First-principles data

At the rev-vdW-DF2 + harmonic transition-state theory level, outdiffusion of atomic oxygen at the aluminum/iridium-terminated IrAl(110) surface (2.0 O nm⁻², initial state: lowest-energy site 2.15–4.3 Å deep, final state: lowest-energy site ≤ 2.15 Å deep) (remark: not checked against measurements; a whole plane shifted sideways, so it may depend on the slab's size) shows a log₁₀[k(200 °C)/s⁻¹] of 6.6, a log₁₀[k(300 °C)/s⁻¹] of 7.7 and a log₁₀[k(400 °C)/s⁻¹] of 8.5.
At the transition-state theory on optB88-vdW//r2SCAN+rVV10 level, the reaction Mo(CO)6 → Mo(CO)5* + CO at a full inhibitor layer of butyl(dimethylamino)dimethylsilane (bound by SiMe2(nBu)(NMe2) + H* → SiC6H15* + C2H7N; 2.7 per nm²), less one molecule per cell, on amorphous Al2O3 surface bearing 7.2 OH groups per nm² (surface cell area 1.11 nm², p = 10 Pa) (remark: not checked against measurements; one patch of a glass that a learned potential made; the reference layer relaxed to a lower form; the slab has a lower form; with estimated vibrations) shows an Arrhenius activation energy for reaction from the adsorbed state (250 °C) of 1.69 eV, a lg(k/s⁻¹) for the reaction starting from the adsorbed state, 250 °C of -4.0, a log10 of the backward rate constant (s⁻¹) at 250 °C of 4.1 and a log10 of the fraction of impinging molecules that react at 250 °C of -15.3.
At the DD-PBE0 level, interstitial O in amorphous In-Ga-Zn oxide (In:Ga:Zn = 4:1:1) (at a site where it rests at charge 0 as a peroxide ion, with O bonded to In at 2.10 Å, In at 2.37 Å, and O bonded to In at 2.23 Å, In at 2.28 Å) (remark: a learned potential made the glass; not checked against measurements, and a related check on crystals missed; a single hole may be bound too weakly; one site in one model; a lower form of another sort isn't counted) shows a (0/−) thermodynamic transition level below the conduction band edge of 0.71 eV, a (−/2−) thermodynamic transition level below the conduction band edge of 1.81 eV, an acceptor ionization energy (0/−) of 2.36 eV and a (−/2−) thermodynamic transition level above the valence band edge of 1.25 eV.
At the rev-vdW-DF2 level, splitting of chemisorbed WO2 into adsorbed WO and an oxygen adatom on Si-terminated WSi2(112) with the tetragonal structure (remark: this method missed its lab check) shows a TS energy vs. gas-phase reactant of -4.50 eV.
According to r2SCAN+rVV10, boron-doped wurtzite Al0.75Sc0.25N (8.33% of cation sites) ((0001) epitaxial film, -3% biaxial strain, alloy modeled by one Al32Sc12B4N48 SQS) has a mean in-plane Born effective charge of N (plane normal to c) of -2.70 e and a mean c-axis Born effective charge of N of -2.85 e.
According to HSE06 (partly with r2SCAN force constants) + T-matrix and Boltzmann transport, Zr_In in ZnInGaO4 (indium gallium zinc oxide) (#160) (ordered approximant, 1e20 defects/cc, each with charge +1, excl. free-carrier scattering, directional avg.) (remark: the same calculation in r2SCAN missed its lab check on dopants that give free carriers; the defect's scattering is probably a little low; the change in the bonds probably reaches beyond the atoms calculated; the real, disordered material conducts heat much less well) has a phonon thermal conductivity at 300 K with defect-induced force-constant changes but no mass difference of 23.6 W m⁻¹ K⁻¹.
At the r2SCAN+rVV10 level, a free-standing (011) film of 8 cation layers cut from monoclinic (P21/c) ZrO2 (at -3% biaxial strain, bare) (remark: not checked against measurements) shows a mean nearest-neighbor cation–anion distance in cation layer 1 from the surface (two-face average) of 2.064 angstrom, a mean nearest-neighbor cation–anion distance in cation layer 2 from the surface (two-face average) of 2.113 angstrom, a mean nearest-neighbor cation–anion distance in cation layer 3 from the surface (two-face average) of 2.131 angstrom and a mean nearest-neighbor cation–anion distance in cation layer 4 from the surface (two-face average) of 2.127 angstrom.
At the r2SCAN + transition-state theory with r2SCAN vibrations level, surface V_Si on TiSi(001) (FeB prototype, Si/Ti termination) (ideal surface with the energetically preferred termination) (remark: this method missed its lab check on pure metals' adatoms; may include the magnetism of the slab's underside; uses lower magnetic states in which it wasn't relaxed; this ideal face wouldn't be stable in equilibrium) shows a log10 of the in-plane defect diffusivity perpendicular to [010] in cm²/s at 300 °C of -23.4, a log10(δD_s / cm³ s⁻¹) at 100 °C across [010], stoichiometric crystal of -63.4, a log10(δD_s / cm³ s⁻¹) at 300 °C across [010], stoichiometric crystal of -43.8 and a log10(δD_s / cm³ s⁻¹) at 400 °C across [010], stoichiometric crystal of -38.3.
At the PBEsol ΔSCF on r2SCAN+rVV10 geometries level, a C atom (bonded to H, 2 C and Ru, and to Si of the surface) of intact adsorbed RuCp2 on clean β-Si3N4(0001) surface (adsorbate coverage of 0.67 per nm²) (remark: not checked against measurements; the surface is metastable, as it has a lower form; partly dissociated, with a bond stretched by over 18%) shows a core-level C 1s binding-energy shift (relative to C bonded to H, 2 C and Ru in gaseous RuCp2) of 0.80 eV.
According to DFT (r2SCAN), P on Si's site next to a vacancy of Si in HfSiO4 (I41/amd) (in its lowest form at each charge) (remark: not checked against measurements) has a relaxation volume ΔV_rel of the 0 charge state of 1.1 Å^3.
According to HSE06 on r2SCAN geometries, an O atom (bonded to 2 In and 2 Zn; 2.67 Å from the defect) at an O vacancy (charge 0; the missing O was bonded to 2 In and 1 Zn; nearest metals In at 1.7 Å, Zn at 1.8 Å, In at 1.9 Å, In at 3.3 Å and Zn at 3.3 Å) in amorphous In-Ga-Zn oxide (In:Ga:Zn = 3:1:1) (remark: such values missed their lab check; a learned potential made the glass; it may ionize in a larger cell; includes a lasting rearrangement of the glass) has a ¹⁷O QCC (C_Q) of -2.66 MHz.
According to RPBE-D3//r2SCAN+rVV10, H2S adsorbed on AlN(0001), with three F for every four top Al atoms (coverage 1.00 per nm², intact) (remark: not checked against measurements; the slab has an unscreened polarization field; a bond of the surface opens) has an adsorption energy E_ads (negative = exothermic) of -1.73 eV.
According to RPBE + defect scattering theory, Ru on W's site in W (Im-3m) has a dilute-limit defect resistivity per at.% of 5.30 μΩ cm per at.%.
At the rev-vdW-DF2 level, the reaction HF* → F* + H* on Ir(211) precovered with 14.6 F per nm² (1.09 nm² cell) (remark: this method missed its lab check on clean surfaces' barriers; the layer has a lower arrangement that the search missed; the layer rearranges into a higher form than its reference, and a lower one may exist; only an estimate, as no saddle converged) shows a TS energy vs. gas-phase reactant of 1.29 eV and a ΔΔE_TS (covered − clean, each vs. gas phase) of 1.25 eV.
At the B2GP-PLYP-D3(BJ)//ωB97X-D3(BJ) level, dissociative electron attachment to gas-phase ZnCl yielding Cl⁻ and Zn (remark: not checked against measurements) shows a minimum energy thermochemically required for the reaction at 0 K of -1.41 eV.
According to rev-vdW-DF2, an ordered monolayer of the phosphonic acid C18H39O3P (R-PO(OH)2 → RPO3H* + H*, R = octadecyl, H* on a surface anion) on bare rutile SnO2(110) (surface density 3.11 molecules per nm², 2 in each cell) (remark: this kind of calculation missed its lab check; sensitive to the slab's thickness; such changes were mostly too negative; a proton has passed between the heads, so the equation gives their average form) has a work function shift ΔΦ on coating (vacuum-level step, excluding band bending) of -1.50 eV.
According to r2SCAN+rVV10//rev-vdW-DF2, the reaction Ni(cyclo[C(CHCH3)CHCHCHCH])* → Ni* + cyclo[C(CHCH3)CHCHCHCH]* on Al/Ni-terminated NiAl(110) precovered with 2.1 I per nm² (0.94 nm² cell) (remark: the same calculation in rev-vdW-DF2 missed its lab check on clean surfaces' barriers; only an estimate, as no saddle converged) has an activation energy (E_a) relative to the adsorbed reactant state of 1.70 eV, a reverse barrier height, E_b,rev, from products at infinite separation on the surface of 1.02 eV and a ΔΔE_TS (covered − clean, each vs. gas phase) of 0.20 eV.
At the r2SCAN+rVV10 level, BMe3 adsorbed on TiN(111), with a full layer of NH in the places of the next N (undissociated, 1.08 molecules/nm²) (remark: an idealized termination) shows a net Bader charge of the adsorbate of -0.01 e and a work function shift upon adsorption of 0.00 eV.
According to harmonic transition-state theory on r2SCAN+rVV10//rev-vdW-DF2, the elementary step NH3* → NH2* + H* on O-covered Ru(0001) with 11.8 preadsorbed O atoms per nm² (periodic surface cell of 1.02 square nanometres) (remark: the same calculation in rev-vdW-DF2 missed its lab check on clean surfaces' barriers; any barrier to entering the layer is left out) has a log10 of the unblocked reaction probability per gas-surface encounter at 300 °C (no blocking by the layer) of -3.5.
According to DLPNO-CCSD(T)/CBS//B3LYP-D4 plus ωB97M-V/SMD solvation, the reaction of H2O with Zr(OH)3(OZrF3) in water to give ZrF3(OH) and Zr(OH)4 (non-ionized species at 1 mol·L⁻¹ in pure water, solvent not modeled explicitly) (remark: checked against only a few measurements) has a G(products) − G(reactants) at 25 °C of 17.0 kJ/mol.
According to PBE0-D3(BJ)//ωB97X-D3(BJ), the gas-phase dissociative electron attachment e⁻ + ZrCl3(OPh) → ZrCl3⁻ + OPh (remark: not checked against measurements; a ground state's spin is unsure) has a minimum energy thermochemically required for the reaction at 0 K of 2.83 eV.
At the ωB97M-V//r2SCAN+rVV10 level, the reaction Ru(tmm)(CO)3 → Ru(tmm)(CO)2* + CO (Ru(tmm)(CO)3 = tricarbonyl(trimethylenemethane)ruthenium) at a full inhibitor layer of (tert-butyl)(dimethylamino)dimethylsilane (bound by SiMe2(tBu)(NMe2) + H* → SiC6H15* + C2H7N; 2.1 per nm²) on amorphous SiO2 surface bearing 4.1 OH groups per nm² (1.45 nm² periodic slab model) (remark: not checked against measurements; one patch of a glass that a learned potential made; the slab has a lower form) shows a ΔE_rxn (separated reactants → adsorbed products) of 1.16 eV and an energy of the separated products relative to the separated reactants of 1.03 eV.
According to HISS, a vacancy of Si in Si2N2O (Cmc21) (net spin 1 μB at charge +1 and 0 μB at charge 0) (remark: such values missed their lab check) has a full width at half maximum of the emission band at 0 K for electron capture at charge +1 of 0.68 eV.
According to CCSD(T)//ωB97X-D3(BJ), gaseous SiOI (name: iodooxosilicon) has an adiabatic IE of 8.65 eV.